Simulation summary

r2SCAN+rVV10 gives Ag/Ta(110) (single adatom) a closest Ta separation at the energetically most favourable adsorption site of 2.75 angstrom, an adatom height at the lowest-energy site, relative to the outermost atom of the clean surface of 2.14 angstrom, a net atomic charge from Bader analysis at the most stable site of -0.42 e and an absolute Hirshfeld spin moment of the adatom at its most stable site of 0.00 μB. rev-vdW-DF2 predicts that a single germanium adatom on the clean tantalum-terminated (0001) surface of θ-TaN has a closest Ta separation at the energetically most favourable adsorption site of 2.66 angstrom, an adatom height at the lowest-energy site, relative to the outermost atom of the clean surface of 2.05 angstrom, a net atomic charge from Bader analysis at the most stable site of -0.53 e and an absolute Hirshfeld spin moment of the adatom at its most stable site of 0.00 μB.